Calculated properties

When an N dangling bond (backed by two Si) with added H near the interface of SiO2 on Si3N4 (model 2) (1.6 Å deep in a-Si3N4, measured from interface 2) is calculated with HSE (remark: one site in one model; a lower structure may be missing; not checked against measurements), the E_bind of H (isolated-atom reference, positive = stable against loss of the atom), same charge 0 with and without the atom is 4.92 eV, the detachment energy of hydrogen as a free atom when the Fermi level lies at the valence band edge of amorphous Si3N4 is 4.92 eV, the E_bind of H (isolated-atom reference, positive = stable against loss of the atom), E_F at mid-gap of amorphous Si3N4 is 3.80 eV and the detachment energy of hydrogen as a free atom when the Fermi level lies at the conduction band edge of amorphous Si3N4 is 1.58 eV.
When the reaction Si3H8* → SiH3SiHSiH3* + H* on Ru/Si-terminated CsCl-type RuSi(110) precovered with 12.3 O per nm² (in-plane cell area 0.97 nm²) is calculated with rev-vdW-DF2 (remark: this method missed its lab check on clean surfaces' barriers; the surface itself rearranges; the layer rearranges into a lower form than its reference; an adsorbed state may be short-lived; it may split as it lands; the layer has a lower arrangement that the search missed; the barrier may be too high, as the path starts above the reactants' lowest state; counts from the reactant's rearranged layer; the top may be too high, as its layer is in a higher form than the reactant's; the search may have missed a lower arrangement of the layer; may include a further rebuilding of the surface; a lower path, on which other bonds change too, may exist), the activation energy (E_a) relative to the adsorbed reactant state is 0.69 eV.
We ran HSE on B on Si's site next to Mg on Si's site in 4H-SiC (space group P63mc) (4H polytype, charge -2, spin 1/2, on the quasi-cubic site of Si and the quasi-cubic site of Si, about C1 symmetry, nucleus: Si with 4 C at 1.87 to 1.90 Å, 4.36 Å from the atom with the most spin) and found that its N↑ − N↓ in the atom's Voronoi cell is 0.013 electrons, its s-orbital spin population in the atom's PAW sphere is 0.001 electrons, its p-projected spin magnetization within the atom's PAW sphere is 0.006 electrons and its d-orbital spin population in the atom's PAW sphere is 0.002 electrons.
When the Zr(Al)–La(Al) pair in sapphire (Al2O3) (charge -1, spin 1, about C1 symmetry, nucleus: O with 2 Al at 1.73 to 1.82 Å, 1 Zr at 2.09 Å and 1 La at 2.40 Å, 2.09 Å from the atom with the most spin) is calculated with HSE, the ¹⁷O A_iso is 3.37 MHz, the ¹⁷O anisotropic hfi parameter (A∥ − a)/2 is 1.45 MHz, the ¹⁷O NQCC is -2.03 MHz, the asymmetry parameter of the electric-field-gradient (EFG) tensor is 0.71, the N↑ − N↓ in the atom's Voronoi cell is 0.095 electrons and the s-orbital spin population in the atom's PAW sphere is -0.001 electrons.
We ran r²SCAN on a Zn atom (bonded to 4 O; 3.28 Å from the defect) at an O vacancy (charge 0; the missing O was bonded to 1 Ga and 3 Zn; nearest metals Zn at 1.6 Å, Ga at 1.6 Å, Zn at 1.8 Å, Ga at 3.0 Å and Zn at 3.0 Å) in amorphous Ga-Zn-O with Ga:Zn = 1:1 (remark: such values missed their lab check; a learned potential made the glass) and found that its nuclear quadrupole coupling constant C_Q of ⁶⁷Zn is -18.3 MHz and its EFG tensor asymmetry is 0.41.
When the point defect Ni(Hf) in HfO2 (space group P42/nmc, #137) is calculated with HSE (remark: less sure for a partly filled d or f shell; a charge may not be stable; the host's gap may be too narrow; this method missed its lab check), the ε(4+/5+) − E_v is 1.54 eV, the E_c − ε(4+/5+) is 4.80 eV, the ε(3+/4+) − E_v is 1.59 eV and the E_c − ε(3+/4+) is 4.74 eV.
When the TS for inward diffusion of F into the stepped Ir(211) surface (9.6×10¹⁴ F atoms/cm² adlayer (7 per cell), weakest-bound atom, others on the surface, between most stable sites at ≤ 2.15 Å and 2.15–4.3 Å depth) is calculated with rev-vdW-DF2 (remark: the saddle leads to a state with a displaced host atom), the height of the fluorine atom over the uppermost atoms of the pristine surface is -3.27 Å, the nearest-neighbor F–Ir distance is 2.06 Å, the shortest distance from this fluorine atom to another fluorine atom of the layer is 4.92 Å and the QTAIM charge of F is -0.63 e.
When the point defect Mn(i) in hexagonal La2O3 (chemical potentials referenced to the elemental phases) is calculated with r2SCAN with HSE06 band edges (remark: a lower state may be missing; not checked against measurements), the defect formation energy with E_F halfway between the VBM and CBM is 1.73 eV and the defect charge state q (E_F at midgap) is 2 e.
We ran CCSD(T)//ωB97X-D3(BJ) on gaseous Sc(NMe2)2(OH) (name: bis(dimethylamido)(hydroxo)scandium) (remark: not checked against measurements) and found that its ionisation energy (vertical) is 7.82 eV, its adiabatic ionization energy is 7.27 eV, its EA_adiab is 0.28 eV and its VDE (anion) is 0.57 eV.
When interstitial H in amorphous In-Ge oxide (In:Ge = 5:1) (mean over sites) is calculated with DD-PBE0 (remark: a learned potential made the glass; not checked against measurements; some of its traps are shallow in r2SCAN, and may ionise in a larger cell), the E(OH beside 2 trapped e⁻) − E(hydride) at charge -1 is -0.69 eV.
We ran harmonic transition-state theory on rev-vdW-DF2 on the reaction CH3CCH* → CH3CC* + H* on Co/Si-terminated CoSi2(110) (remark: this method missed its lab check on barriers) and found that its log10(k_1/s⁻¹), forward step, T = 200 °C is -3.1, its log10(k_1/s⁻¹), forward step, T = 300 °C is -0.2, its log10(k_1/s⁻¹), forward step, T = 400 °C is 1.9, its common logarithm of the rate constant of the back reaction in s⁻¹ per site, at 300 °C and unit coverages is 6.3 and its log10 of the reactive sticking coefficient at 300 °C is 0.0.
When a freestanding 1.9 nm thick membrane with (10-10) surface orientation, made of Al3Pt2 (space group P-3m1, #164) (16 atomic planes, top and bottom surfaces terminated by aluminum) is calculated with r²SCAN (remark: this method missed its lab check on elements' work functions), the workfunction ϕ is 3.94 eV.
When the point defect Si(i) in ordered In0.25Al0.75As (space group P-43m, #215) (alloy with ordered site occupancies) is calculated with r²SCAN (remark: the guest may have taken a host atom's site), the d_min(Si–As), q = +4 is 2.37 Å.
When the point defect Se(O) in beta-Ga2O3 (threefold O site, two Ga_oct neighbors, charge +2, off-center Se, free-carrier scattering neglected, 1e20 cm⁻³ defects) is calculated with PBEsol (partly with r2SCAN force constants) + T-matrix and Boltzmann transport (remark: the same calculation in r2SCAN missed its lab check on dopants that give free carriers; the defect's scattering is probably a little low; the longest shear waves are probably too slow), the average phonon-defect scattering rate at 1 THz is 3.2 ns⁻¹.
We ran HSE06 ΔSCF on r2SCAN+rVV10 geometries on a C atom (bonded to 3 H and N; one of 4 alike) of intact adsorbed Mo(NtBu)2(NMe2)2 on amorphous SiO2 surface at a coverage of 4.1 F atoms per nm² (areal coverage of 0.69 per square nanometer) (remark: its lab check passed, but had no case like this; one small patch, and a learned potential made the glass; the surface is metastable, as it has a lower form) and found that its C 1s BE (vs. E_vac of the adsorbate-free surface, one-point calibration to experiment) is 291.29 eV.
We ran r²SCAN on fcc Rh Σ11 (113)[1-10] symmetric tilt grain boundary containing Cr solute (areal solute density 1/0.84 nm⁻²) (remark: this method missed its lab check) and found that its segregation energy at the most stable site, relative to a substitutional site in bulk Rh (negative = favorable segregation) is -0.02 eV.